DFT results

We ran rev-vdW-DF2 on Ru(cymene) adsorbed on Ru(10-15) precovered with 8.9 O per nm² (1.69 nm² cell, cymene: p-cymene) (remark: the layer has a lower arrangement that the search missed; the search may have missed a lower arrangement of the layer) and found that its shortest bond from adsorbate Ru to surface Ru is 2.65 Å, its longest Ru-C bond length within the adsorbate is 2.36 Å and its longest C-C bond length within the adsorbate is 1.54 Å.